Simulation summary

* CaYCo2Si (space group Imm2): HSE06 (remark: without LO-TO splitting) highest Γ-point phonon frequency 427 cm⁻¹